First-principles data

formula, symmetry, system, functional, remark, result
isolated neutral Fe–As diatomic system, -, "lowest-lying state found, central collision (b = 0), energy in the centre-of-mass frame", scalar-relativistic ωB97M-V, not checked against measurements, distance of closest approach at 1000 eV 0.550 Å; distance of closest approach at 3000 eV 0.3867 Å
an isolated pair of neutral S and Tc atoms, -, "lowest electronic state found, relative to the separate atoms", scalar-relativistic CCSD(T), not checked against measurements, two-body interaction energy at 0.3 Å separation 4941.1 eV; two-body interaction energy at 0.35 Å separation 3446.3 eV; two-body interaction energy at 0.4 Å separation 2437.2 eV; two-body interaction energy at 0.45 Å separation 1734.7 eV; two-body interaction energy at 0.5 Å separation 1268.5 eV; two-body interaction energy at 0.6 Å separation 730.3 eV
Ru, #194, "stretched along [2-1-10], otherwise unconstrained", r2SCAN meta-GGA, -, deformation energy ΔE at 1% strain in tension 2.0 meV per atom; deformation energy ΔE at 2.5% strain in tension 12.2 meV per atom; deformation energy ΔE at 5% strain in tension 45.4 meV per atom; deformation energy ΔE at 7.5% strain in tension 93.6 meV per atom; deformation energy ΔE at 10% strain in tension 151.1 meV per atom; deformation energy ΔE at 12.5% strain in tension 212.2 meV per atom
gas-phase reaction SF → S + F, -, -, ωB97M-V//PBE0-D3(BJ), not checked against measurements, bond dissociation energy at 298 K (as an enthalpy) 361.6 kJ/mol; Gibbs energy change on reaction at 298 K and 1 bar 331 kJ/mol; Gibbs energy change on reaction at 500 K and 1 bar 310 kJ/mol; Gibbs energy change on reaction at 700 K and 1 bar 289 kJ/mol
the reaction MoF6* + Si* → MoF5* + SiF* on Mo(110), -, -, rev-vdW-DF2, "this method missed its lab check; an adsorbed state has a lower form, perhaps behind a barrier; only an estimate, as no saddle converged; further bonds break past the saddle", activation energy Ea (reference: reactants adsorbed separately) 0.62 eV
"tetragonal (P42/nmc) ZrO2 with La on 12.5% of the cation sites and compensating vacancies on 3.12% of the O sites, with the dopants clustered on neighbouring sites", -, "no external stress, supercell composition Zr28La4O62", HSE06 hybrid DFT, "not checked against measurements; the tetragonal cell is distorted, and is tetragonal only on average", calculated band gap (counting any defect levels) 5.38 eV
"cleavage of hydrogen from surface-bound CH2OH, with CHOH and H both staying adsorbed, on TaSi2(10-12) terminated by silicon", -, -, harmonic transition-state theory on r2SCAN+rVV10//rev-vdW-DF2, the same calculation in rev-vdW-DF2 missed its lab check on barriers, "200 °C forward rate constant, log10(k/s⁻¹) 1.3; 300 °C forward rate constant, log10(k/s⁻¹) 3.4; 400 °C forward rate constant, log10(k/s⁻¹) 4.9"
amorphous SiO2 surface with an OH density of 4.1 nm⁻², -, "reaction O-[C3H9Si]* + SiH2(NEt2)2 → O-SiH2(NEt2)* + [C3H9Si]NEt2 (SiH2(NEt2)2 = bis(diethylamino)silane) at a full inhibitor layer of (dimethylamino)trimethylsilane (bound by SiMe3(NMe2) + H* → SiC3H9* + C2H7N; 2.8 per nm²), less one molecule per cell,, 1.45 nm² slab cell, gas phase at 10 Pa", transition-state theory on r2SCAN+rVV10, "not checked against measurements; from a constrained structure, not a true saddle; one patch of a glass that a learned potential made; the slab has a lower form; with estimated vibrations", "base-10 logarithm of the per-site net rate in s⁻¹ at 150 °C, assuming no competing reactions -21.5; base-10 logarithm of the per-site net rate in s⁻¹ at 250 °C, assuming no competing reactions -18.1; base-10 logarithm of the per-site net rate in s⁻¹ at 350 °C, assuming no competing reactions -15.8"
the gas-phase dissociative electron attachment e⁻ + VBr3 → VBr2 + Br⁻, -, -, CCSD(T)//ωB97X-D3(BJ), not checked against measurements; some of this molecule's thresholds have a large triples correction, 0 K thermochemical limit for the reaction -0.42 eV
zinc-blende SiGe, #216, "F in an interstitial position, ordered compound, not a random alloy, M_tot(q = +1) = 0 μB, M_tot(q = 0) = 1 μB", DD-r2SCAN, the same atoms are lower as another defect; one charge is never the lowest (negative U); such values missed their lab check, "vertical PL energy, conduction band electron captured by the defect at q = +1 0.12 eV; vertical excitation energy from the defect level to the CBM, initial charge state 0 0.63 eV; vertical emission energy for radiative capture of a hole by the defect in charge state 0 0.47 eV; vertical excitation energy from the VBM to the defect level, initial charge state +1 0.98 eV"
"InMe3 adsorbed on hydroxylated rutile SnO2(110), with 4.7 terminal OH and 4.7 bridging OH per nm²", -, "non-dissociative adsorption, θ = 0.78 nm⁻²", RPBE-D3//r2SCAN+rVV10, "not checked against measurements; depends on the slab's thickness; at best metastable, as a reacted form is lower in r2SCAN+rVV10", adsorption energy (negative if bound) -0.65 eV
4-atom aluminum cluster on the (111) surface of rhodium, -, no reaction with the surface, RPBE, "the same calculation in r2SCAN+rVV10 missed its lab check; a larger cell may hold a lower, longer shape", energy of the heaped or upright form less the flat-lying form 1.45 eV
IrAl, #221, "freestanding 0.75-nm-thick (100)-oriented thin film, 5 atomic planes, top and bottom surfaces terminated by aluminum", r2SCAN meta-GGA, "this method missed its lab check on elements' work functions; magnetic here, unlike the bulk, perhaps spuriously", work function 4.26 eV
isolated slab with 5 metal-atom layers built from bulk Fm-3m HfO2 in the (111) orientation, -, "at +3% biaxial strain, bare, held to its symmetry", PBEsol on r2SCAN+rVV10 geometries, not checked against measurements, "E_rel of the parent bulk at equal strain (ref. unstrained bulk m-phase, P21/c) 257.3 meV per cation"
"Ir(111)-(2×2)-O (θ = 1/4, fcc sites)", -, "C atom (bonded to 2 H, C and S) of intact adsorbed EtSH, surface concentration Γ = 0.98 nm⁻²", r2SCAN+rVV10, -, r(C-H) 1.09 Å; r(C-C) 1.52 Å; r(C-S) 1.83 Å; height h above the top non-H atom of the adsorbate-free slab 2.0 Å
2×2 Al adatom structure of clean AlN(0001), -, "reaction GaCH3(g) → GaCH3* (adsorption of a growth species), 1.00 nm² slab cell", r2SCAN+rVV10, not checked against measurements; includes a rearrangement of the surface, adsorption energy E_ads (negative if bound) -2.92 eV